First-principles data

compound & symmetry & case & functional & remark & electron affinity [eV] & observed \\
\hline
GaCrTeO$_6$ & P4$_2$nm, #102 & (101)-oriented surface, O-terminated, with Ga beneath, from the bulk band edges & hybrid DFT (HSE06) & - & 4.32 & - \\
Sc2GeO5 & C2/c & (001) surface, ending in GeO over Sc, from the bulk band edges & hybrid DFT (HSE06) & - & 1.10 & - \\
CuInTeS & I212121 & (011) surface, ending in Te over In, from the bulk band edges & r2SCAN+rVV10 & - & 4.60 & - \\
Mg$_3$NF$_3$ & Pm$\bar{3}$m, #221 & (110)-oriented surface, terminated by half a layer of Mg$_2$F$_2$, with MgNF beneath, from the bulk band edges & DFT (r2SCAN) & - & -0.70 & - \\
strontianite (SrCO3) & Pnma & (001) surface, ending in SrO over 2 O, from the bulk band edges & DFT (r2SCAN) & - & -0.21 & - \\
Ag$_2$Ga$_2$Se$_3$S & C2, #5 & (110)-oriented surface, Ag-terminated, with Se beneath, from the bulk band edges & DFT (r2SCAN) & - & 4.44 & - \\
Cu$_3$GaAl$_2$Se$_6$ & C2, #5 & (001)-oriented surface, CuAlSe$_2$-terminated, with CuGaSe$_2$, CuAlSe$_2$ and CuAlSe$_2$ beneath, from the bulk band edges & DFT (r2SCAN) & - & 4.11 & - \\
Sr$_4$Te$_3$Se & P2/c, #13 & (010)-oriented surface, Sr$_2$Te$_2$-terminated, with Sr$_2$TeSe beneath, from the bulk band edges & hybrid DFT (HSE06) & - & 2.56 & - \\
GaAlF6 & R-3 & (11-20) surface, ending in 2 F over F, from the bulk band edges & hybrid DFT (HSE06) & - & 4.81 & - \\
Cu$_{10}$Hg$_3$Zn$_2$Sn$_5$S$_{20}$ & C2, #5 & (001)-oriented surface, terminated by half a layer of Hg, with S, Cu, S, Sn, S, Cu, S, Hg, S, Cu, S, Sn and S beneath, from the bulk band edges & hybrid DFT (HSE06) & - & 4.63 & - \\
C$_3$H$_5$LiO$_4$ & P2$_1$/c, #14 & (010)-oriented surface, H-terminated, with O beneath, from the bulk band edges & hybrid DFT (HSE06) & - & 0.60 & - \\
KCdZn$_2$(BO$_3$)$_2$F & P$\bar{3}$1c, #163 & (11$\bar{2}$0)-oriented surface, O-terminated, with O beneath, from the bulk band edges & DFT (r2SCAN) & - & 3.44 & - \\
SiC & P6$_3$mc, #186 & (10$\bar{1}$0)-oriented surface, terminated by SiC (out of Si$_5$C$_5$), with Si$_4$C$_4$ (out of Si$_5$C$_5$) and Si$_6$C$_6$ beneath, from the bulk band edges & DFT (r2SCAN) & - & 3.54 & SiC (4H, P63mc): electron affinity = 3.7 eV \\
CsBrF$_6$ & R$\bar{3}$, #148 & (11$\bar{2}$0)-oriented surface, F-terminated, with F and F beneath, from the bulk band edges & hybrid DFT (HSE06) & - & 3.69 & - \\
Ca2BeSi2O7 & P-421m & (110) surface, ending in SiO over 2 O, from the bulk band edges & DFT (r2SCAN) & - & 1.70 & - \\
ZnSnP2 & P-4m2 & (001) surface, ending in half a plane of Zn over P, from the bulk band edges & hybrid DFT (HSE06) & - & 3.74 & ZnSnP2 (chalcopyrite, I-42d): electron affinity = 4.25 eV \\
Cu$_6$GeWS$_8$ & P6$_3$mc, #186 & (10$\bar{1}$1)-oriented surface, terminated by 2 S, with Cu beneath, from the bulk band edges & DFT (r2SCAN) & - & 4.77 & - \\
tetragonal SrZrO3 & I4/mcm & (101) surface, ending in half a plane of SrO over O, from the bulk band edges & hybrid DFT (HSE06) & - & 2.04 & - \\
chalcopyrite CuGaTe$_2$ & I$\bar{4}$2d, #122 & (101)-oriented surface, Te-terminated, with Ga beneath, from the bulk band edges & hybrid DFT (HSE06) & - & 3.77 & - \\
BiScMoO$_6$ & P$\bar{3}$1c, #163 & (0001)-oriented surface, terminated by half a layer of Bi, with 3 O beneath, from the bulk band edges & hybrid DFT (HSE06) & - & 3.66 & - \\
BaCaSiS4 & P21/m & (010) surface, ending in half a plane of S over BaCaSiS2, from the bulk band edges & r2SCAN+rVV10 & - & 3.26 & - \\
MnV4Se8 & F-43m & (110) surface, ending in Se (out of VSe) over half a plane of Se, V (out of VSe) and MnV2Se4, from the bulk band edges & DFT (r2SCAN) & - & 5.00 & - \\
Ge$_2$SeS & P2$_1$/m, #11 & (103)-oriented surface, Se-terminated, with S beneath, from the bulk band edges & r2SCAN+rVV10 & - & 4.27 & - \\
K2SrCr2O8 & R-3m & (01-12) surface, ending in O over K, from the bulk band edges & DFT (r2SCAN) & - & 3.94 & - \\
CaGa$_2$S$_4$ & Fddd, #70 & (001)-oriented surface, terminated by half a layer of Ca, with S beneath, from the bulk band edges & hybrid DFT (HSE06) & - & 1.51 & - \\
Tb$_7$FeI$_{12}$ & R$\bar{3}$, #148 & (11$\bar{2}$0)-oriented surface, I-terminated, with I beneath, from the bulk band edges & r2SCAN+rVV10 & 4f levels left out & 3.88 & - \\
C8H4ClN2OTl & P21/c & (012) surface, ending in H over TlH2 and C, from the bulk band edges & hybrid DFT (HSE06) & - & 2.10 & - \\
barytocalcite BaCa(CO$_3$)$_2$ & - & (100)-oriented surface, O-terminated, with 2 O beneath, from the bulk band edges & hybrid DFT (HSE06) & - & 0.31 & - \\
Ge$_5$Si$_{11}$ & P1, #1 & (001)-oriented surface, terminated by half a layer of Ge, with Si, Ge and Ge beneath, from the bulk band edges & hybrid DFT (HSE06) & - & 4.01 & - \\
SnC$_2$O$_4$ & C2/c, #15 & (10$\bar{1}$)-oriented surface, O-terminated, with O and C beneath, from the bulk band edges & hybrid DFT (HSE06) & - & 3.79 & - \\
Cu5Sc5O13 & P1 & (211) surface, ending in O over O and 3 O, from the bulk band edges & DFT (r2SCAN) & - & 5.16 & - \\
Ba$_2$CuF$_6$ & I4/mmm, #139 & (102)-oriented surface, terminated by half a layer of F, with Ba beneath, from the bulk band edges & DFT (r2SCAN) & - & 4.77 & - \\